HgTl2S [R3m] was studied in r²SCAN+rVV10, where its imaginary dielectric function ε2 (interband only) at 3 eV equals 14 and its imaginary dielectric function ε2 (interband only) at 5 eV equals 5.8.

1T-CrSe₂ was studied in r²SCAN+rVV10, where its imaginary dielectric function ε2 (interband only) at 3 eV equals 10 and its imaginary dielectric function ε2 (interband only) at 5 eV equals 7.8.

CoGa₃ [Pnma] was studied in DFT (r2SCAN), where its imaginary dielectric function ε2 (interband only) at 3 eV equals 24 and its imaginary dielectric function ε2 (interband only) at 5 eV equals 12.

NiRhZn₃ [Cmcm] was studied in DFT (r2SCAN), where its imaginary dielectric function ε2 (interband only) at 0.5 eV equals 62, its imaginary dielectric function ε2 (interband only) at 0.75 eV equals 42, its imaginary dielectric function ε2 (interband only) at 1 eV equals 31, its imaginary dielectric function ε2 (interband only) at 1.25 eV equals 32, its imaginary dielectric function ε2 (interband only) at 1.5 eV equals 25 and its imaginary dielectric function ε2 (interband only) at 2 eV equals 17.